Calculated properties

Compound	Symmetry	Theory	K0 [GPa]	measured
CaTi4Sn3O12	P4mm, No. 99	DFT-r2SCAN	70	-
CoFe4Te4	I4, No. 79	DFT-r2SCAN	53	-
Sm3Ru2GaGe2	Cmcm	DFT-r2SCAN	87	-
HgZn3S4	P-43m, No. 215	r2SCAN+rVV10	76	-
lead dioxide	P-1, No. 2	DFT-PBEsol	60	PbO2 (rutile type, P42/mnm): bulk modulus 175 GPa
BiInTeO6	P312, No. 149	r2SCAN+rVV10	142	-
AgCuReCl6	R-3, No. 148	r2SCAN+rVV10	26	-
Mg2GeTe4	Pnma, No. 62	r2SCAN+rVV10	38	-